r²SCAN run on IrNi₂Y₂ [No. 15] finished: Y 4d projected DOS at the Fermi level (states/eV per Y atom) = 0.57, Ni 3d projected DOS at the Fermi level (states/eV per Ni atom) = 0.48, Ir 5d projected DOS at the Fermi level (states/eV per Ir atom) = 0.48
r²SCAN run on Zn₄Y [No. 139] finished: Y 4d projected DOS at the Fermi level (states/eV per Y atom) = 0.56, Zn 3d projected DOS at the Fermi level (states/eV per Zn atom) = 0.006
r²SCAN run on Zn₃RhCa₂ [No. 194] finished: Ca 3d projected DOS at the Fermi level (states/eV per Ca atom) = 0.54, Rh 4d projected DOS at the Fermi level (states/eV per Rh atom) = 0.59, Zn 3d projected DOS at the Fermi level (states/eV per Zn atom) = 0.011
r2SCAN+rVV10 run on Bi₂BaAs₂ [No. 166] finished: Ba 5d projected DOS at the Fermi level (states/eV per Ba atom) = 0.12, Bi 6s projected DOS at the Fermi level (states/eV per Bi atom) = 0.022, Bi 6p projected DOS at the Fermi level (states/eV per Bi atom) = 0.34, As 4s projected DOS at the Fermi level (states/eV per As atom) = 0.048, As 4p projected DOS at the Fermi level (states/eV per As atom) = 0.24
r²SCAN run on AgPd₃Mn [No. 11] finished: Mn 3d projected DOS at the Fermi level (states/eV per Mn atom) = 0.13, Pd 4d projected DOS at the Fermi level (states/eV per Pd atom) = 0.26, Ag 4d projected DOS at the Fermi level (states/eV per Ag atom) = 0.052
r²SCAN run on PrP₂ [No. 14] finished: Pr 5d projected DOS at the Fermi level (states/eV per Pr atom) = 0.048, P 3p projected DOS at the Fermi level (states/eV per P atom) = 0.025
r²SCAN run on Mn₄VNb₅ [No. 123] finished: Nb 4d projected DOS at the Fermi level (states/eV per Nb atom) = 0.27, V 3d projected DOS at the Fermi level (states/eV per V atom) = 1.00, Mn 3d projected DOS at the Fermi level (states/eV per Mn atom) = 0.38
r²SCAN run on Al₅Rh [No. 51] finished: Rh 4d projected DOS at the Fermi level (states/eV per Rh atom) = 0.16, Al 3p projected DOS at the Fermi level (states/eV per Al atom) = 0.17
r²SCAN run on Fe5Co6Al [Immm] finished: Fe 3d projected DOS at the Fermi level (states/eV per Fe atom) = 0.13, Co 3d projected DOS at the Fermi level (states/eV per Co atom) = 0.087, Al 3p projected DOS at the Fermi level (states/eV per Al atom) = 0.22
r²SCAN run on Ti6CO2 [Pnnm] finished: Ti 3d projected DOS at the Fermi level (states/eV per Ti atom) = 0.93, C 2p projected DOS at the Fermi level (states/eV per C atom) = 0.17, O 2p projected DOS at the Fermi level (states/eV per O atom) = 0.065
r²SCAN run on MgScB [No. 164] finished: Sc 3d projected DOS at the Fermi level (states/eV per Sc atom) = 1.32, B 2p projected DOS at the Fermi level (states/eV per B atom) = 0.13
r²SCAN run on Au₇Pd₄ [No. 2] finished: Pd 4d projected DOS at the Fermi level (states/eV per Pd atom) = 0.34, Au 5d projected DOS at the Fermi level (states/eV per Au atom) = 0.082
r²SCAN run on SnRhNi [No. 129] finished: Ni 3d projected DOS at the Fermi level (states/eV per Ni atom) = 0.99, Rh 4d projected DOS at the Fermi level (states/eV per Rh atom) = 0.79, Sn 5s projected DOS at the Fermi level (states/eV per Sn atom) = 0.085, Sn 5p projected DOS at the Fermi level (states/eV per Sn atom) = 0.26
r2SCAN+rVV10 run on SnAgTeSe₄ [No. 74] finished: Ag 4d projected DOS at the Fermi level (states/eV per Ag atom) = 0.054, Sn 5s projected DOS at the Fermi level (states/eV per Sn atom) = 0.59, Sn 5p projected DOS at the Fermi level (states/eV per Sn atom) = 0.022, Te 5s projected DOS at the Fermi level (states/eV per Te atom) = 0.007, Te 5p projected DOS at the Fermi level (states/eV per Te atom) = 0.24, Se 4p projected DOS at the Fermi level (states/eV per Se atom) = 0.38
r²SCAN run on PdCoMg₄La₂ [No. 38] finished: La 5d projected DOS at the Fermi level (states/eV per La atom) = 0.93, La 4f projected DOS at the Fermi level (states/eV per La atom) = 0.10, Co 3d projected DOS at the Fermi level (states/eV per Co atom) = 0.49, Pd 4d projected DOS at the Fermi level (states/eV per Pd atom) = 0.090
r²SCAN run on Ir₂V₂La [No. 139] finished: La 5d projected DOS at the Fermi level (states/eV per La atom) = 0.59, La 4f projected DOS at the Fermi level (states/eV per La atom) = 0.060, V 3d projected DOS at the Fermi level (states/eV per V atom) = 0.76, Ir 5d projected DOS at the Fermi level (states/eV per Ir atom) = 0.18